Formula & Space group & Method & Result \\
\hline
In3Au2AgY2Ba & No. 38 & r²SCAN & average Bader volume per Ba atom 24.8 Å3; average Bader volume per Y atom 17.1 Å3; average Bader volume per Ag atom 23.5 Å3; average Bader volume per Au atom 31.1 Å3; average Bader volume per In atom 26.5 Å3 \\
PtPd2Ca8 & No. 8 & r²SCAN & average Bader volume per Ca atom 21.0 Å3; average Bader volume per Pd atom 57.6 Å3; average Bader volume per Pt atom 55.8 Å3 \\
Pd9InSn2 & P4/mmm & r²SCAN & average Bader volume per Pd atom 16.3 Å3; average Bader volume per In atom 14.7 Å3; average Bader volume per Sn atom 15.4 Å3 \\
Al3Pd2La & No. 63 & r²SCAN & average Bader volume per La atom 24.1 Å3; average Bader volume per Pd atom 26.9 Å3; average Bader volume per Al atom 12.0 Å3 \\
Ag3MgSr4 & No. 25 & r²SCAN & average Bader volume per Sr atom 24.9 Å3; average Bader volume per Mg atom 35.4 Å3; average Bader volume per Ag atom 44.2 Å3 \\
RbLi2PuCl6 & R-3 & r2SCAN+U & average Bader volume per Rb atom 28.4 Å3; average Bader volume per Li atom 3.8 Å3; average Bader volume per Pu atom 20.3 Å3; average Bader volume per Cl atom 33.6 Å3 \\
CmTiO3 & No. 62 & r2SCAN+U & Bader basin volume averaged over Cm sites 16.4 Å3; average Bader volume per Ti atom 7.8 Å3; average Bader volume per O atom 12.2 Å3 \\
Ir2RuCoLa8 & No. 10 & r²SCAN & average Bader volume per La atom 30.7 Å3; average Bader volume per Co atom 30.1 Å3; average Bader volume per Ru atom 36.7 Å3; average Bader volume per Ir atom 38.1 Å3 \\
ZnCo & No. 129 & r²SCAN & average Bader volume per Co atom 11.5 Å3; average Bader volume per Zn atom 12.9 Å3 \\
Fe4Zr4Ge7 & No. 139 & r²SCAN & average Bader volume per Zr atom 14.7 Å3; average Bader volume per Fe atom 12.1 Å3; average Bader volume per Ge atom 18.4 Å3 \\
Pt5La2B & No. 107 & r²SCAN & average Bader volume per La atom 20.3 Å3; average Bader volume per Pt atom 22.1 Å3; average Bader volume per B atom 6.7 Å3 \\
Pd2Mg4Y5 & No. 55 & r²SCAN & average Bader volume per Y atom 21.0 Å3; average Bader volume per Mg atom 24.4 Å3; average Bader volume per Pd atom 37.7 Å3 \\
Pt3ZrLa2Si4 & No. 115 & r²SCAN & average Bader volume per La atom 20.8 Å3; average Bader volume per Zr atom 14.8 Å3; average Bader volume per Pt atom 24.9 Å3; average Bader volume per Si atom 15.5 Å3 \\
UEuBr6 & No. 15 & r2SCAN+rVV10 & average Bader volume per Eu atom 20.0 Å3; average Bader volume per U atom 20.5 Å3; average Bader volume per Br atom 41.3 Å3 \\
CsH4F5 & No. 88 & r²SCAN & average Bader volume per Cs atom 36.1 Å3; average Bader volume per H atom 1.0 Å3; average Bader volume per F atom 19.0 Å3 \\
VAsTe4 & No. 12 & r2SCAN+rVV10 & average Bader volume per V atom 11.6 Å3; average Bader volume per As atom 18.9 Å3; average Bader volume per Te atom 34.6 Å3 \\
Yb4Ni6Al23 & C2/m & r²SCAN & average Bader volume per Yb atom 15.8 Å3; average Bader volume per Ni atom 28.2 Å3; average Bader volume per Al atom 13.0 Å3 \\
CuAl5Te8 & P-42m & r2SCAN+rVV10 & average Bader volume per Cu atom 17.0 Å3; average Bader volume per Al atom 8.8 Å3; average Bader volume per Te atom 45.1 Å3 \\
FeMgF4 & No. 15 & r2SCAN+U & average Bader volume per Mg atom 4.6 Å3; average Bader volume per Fe atom 9.9 Å3; average Bader volume per F atom 13.2 Å3 \\
CoBaN3 & No. 12 & r²SCAN & average Bader volume per Ba atom 27.6 Å3; average Bader volume per Co atom 16.4 Å3; average Bader volume per N atom 16.5 Å3 \\
Au4Mg4Ca3 & No. 71 & r²SCAN & average Bader volume per Ca atom 14.9 Å3; average Bader volume per Mg atom 8.0 Å3; average Bader volume per Au atom 43.9 Å3 \\
Sc5Bi2As2 & Cmce & r²SCAN & average Bader volume per Sc atom 12.6 Å3; average Bader volume per Bi atom 41.3 Å3; average Bader volume per As atom 29.7 Å3 \\
In7Np & No. 225 & r²SCAN & average Bader volume per Np atom 24.7 Å3; average Bader volume per In atom 26.1 Å3 \\
RuMgGe & No. 62 & r²SCAN & average Bader volume per Mg atom 6.0 Å3; average Bader volume per Ru atom 22.7 Å3; average Bader volume per Ge atom 20.1 Å3 \\